Calculated properties

## orthorhombic Ru₃Ir [Pmmn, No. 59], (100) surface plane, 4.3 Å thick film
HSE06 results
theoretical band gap: 0.0 eV

## monoclinic Fe₅Ni₇ [C2/m, No. 12], (100) surface plane, 15.8 Å thick film
HSE06 results
theoretical band gap: 0.0 eV

## Ca3TaN3 [Cmcm], (001) surface, 7.6 Å film
HSE06 results
theoretical band gap: 0.5 eV

## tetragonal NbRhAl₂ [P4/mmm, No. 123], (110) surface plane, 6.2 Å thick film
r²SCAN results
theoretical band gap: 0.0 eV

## TiTa2Ru4Al [P4/mmm], (110) surface, 6.6 Å film
HSEsol results
theoretical band gap: 0.0 eV

## cubic LaYAgZn [F-43m, No. 216], (110) surface plane, 12.9 Å thick film
HSE06 results
theoretical band gap: 0.0 eV

## Ba₃Zn₂Ge₄, (110)-cut slab, around 8 Å in thickness, indices relative to the ordered structure's axes, outermost Zn exchanged for Hg
AM05 results
theoretical band gap: 0.0 eV

## monoclinic La₂PdZn [P2₁/m, No. 11], (110) surface plane, 10.6 Å thick film
HSE06 results
theoretical band gap: 0.0 eV